Computed values

1. Mg3P2 (P-3m1), (20-21) surface: DFT (r2SCAN) γ$_{surf}$ 0.8 J m⁻²
2. PaPd2Sn (Fm-3m), (3 3 1)-oriented surface: DFT (r2SCAN) γ$_{surf}$ 1.3 J m⁻²
3. Zr2IrAl3 (R-3m), (21-31) surface: DFT (r2SCAN) γ$_{surf}$ 2.1 J m⁻²
4. O$_{2}$ZnZr$_{4}$ (130) surface (Cmcm): DFT (r2SCAN) γ$_{surf}$ 1.5 J m⁻²
5. Zr2FeCo3 (R-3m), (11-23) surface: DFT (r2SCAN) γ$_{surf}$ 2.3 J m⁻²
6. antifluorite ORb$_{2}$ (110) surface: DFT (r2SCAN) γ$_{surf}$ 0.3 J m⁻²
7. ZrAl4C4 (P-3m1), (0001) surface: DFT (r2SCAN) γ$_{surf}$ 1.2 J m⁻²
8. epsilon-Co$_{3}$N (20$\bar{2}$1) surface: DFT (r2SCAN) γ$_{surf}$ 1.8 J m⁻²
9. hexagonal Mn$_{5}$Si$_{3}$ (0001) surface (P6$_{3}$/mcm): DFT (r2SCAN) γ$_{surf}$ 1.7 J m⁻²
10. BNi$_{3}$YZn (10$\bar{1}$1) surface (P6/mmm), no spin: DFT (r2SCAN) γ$_{surf}$ 1.9 J m⁻²
11. In$_{3}$Ru (100) surface (P4$_{2}$/mnm): DFT (r2SCAN) γ$_{surf}$ 1.2 J m⁻²
12. CaMgSi (102) surface (Pnma): DFT (r2SCAN) γ$_{surf}$ 1.0 J m⁻²